DFT results

r²SCAN+rVV10 gives the reaction Mo(CO)6 → Mo(CO)5* + CO* at a full inhibitor layer of acetic acid (bound by AcOH → C2H3O2* + ½ H2; 5.6 per nm²) on bare TiN(100) surface (1.78 nm² surface unit cell) a Bader charge of the reacting Ti atom at the transition state of 2.00 e, a Bader charge of the reacting Mo atom at the transition state of 1.38 e and a Bader charge of the reacting C atom at the transition state of 1.17 e.